First-principles data

Task: estimate the r2SCAN with HSE06 band edges result for a platinum-for-tin substitution in rutile SnO2 (in the growth that favours it most, with chemical potentials relative to the elements of 0 eV for Pt and -3.41 eV for Sn) (remark: not checked against measurements).
Answer: defect formation energy ΔHD,q (q = +1, EF = EV) -0.74 eV, defect formation energy ΔHD,q (q = 0, EF = EV) 0.48 eV and defect formation energy at mid-gap 0.48 eV

Q: What does r2SCAN with HSE06 band edges give for C on Al's site in Al7BN8 (space group Cm) (an ordered alloy, on the 4b site with 4 N neighbours at a mean 1.90 Å, in the growth that favours it most, with chemical potentials relative to the elements of 0 eV for C and -2.23 eV for Al) (remark: the host itself is unstable; the chemical potentials are unsure; not checked against measurements)?
A: The defect formation energy ΔHD,q (q = 0, EF = EV) is 4.89 eV and the defect formation energy ΔHD,q (q = -2, EF = EV) is 12.75 eV.